Task: estimate the r2SCAN result for SrPb<sub>4</sub>Bi<sub>5</sub>Cu<sub>5</sub>O<sub>10</sub>Se<sub>5</sub> in P4/n.
Answer: ΔE<sub>f</sub> -0.99 eV/atom

Task: estimate the r²SCAN+rVV10 result for MgCuGaSn<sub>3</sub>As<sub>6</sub> in P-42m.
Answer: ΔE<sub>f</sub> -0.25 eV/atom

Task: estimate the r2SCAN result for CdSiP<sub>2</sub> in Pna2<sub>1</sub>.
Answer: ΔE<sub>f</sub> -0.29 eV/atom
Measurements on CdSiP2 (I-42d) find a formation enthalpy of -108.8 kJ/mol.

Q: What does r2SCAN give for Y<sub>6</sub>HfTcSi<sub>8</sub>O<sub>28</sub> in P1?
A: The ΔE<sub>f</sub> is -3.28 eV/atom.